First-principles data

free-standing (111) slab of nonpolar orthorhombic (Pbcn) HfO2 with 5 cation layers, indexed with a = 4.9 Å, b = 5.7 Å, c = 5.2 Å, coverage of 4 H2O per 48 Å² on each surface by r2SCAN+rVV10 (remark: this method missed its lab check; the bare film is only metastable) => [E(slab + n H2O) − E(bare slab) − n E(H2O)]/n -1.510 eV
slab model of the orthorhombic Pca21 ZrO2 (011) surface (free-standing, 8 cation layers), polarization along c, fluorine substituted for oxygen 2:1 on both surfaces, 2 O replaced per surface per 38 Å² cell by PBEsol on r2SCAN+rVV10 geometries (remark: not checked against measurements; includes the effect of the field from its faces' net charge; the bare film is only metastable; it may have no barrier to the lower form; only metastable) => ΔE per O → 2 F exchange vs. the bare slab (HF in, H2O out, negative if favorable) -2.198 eV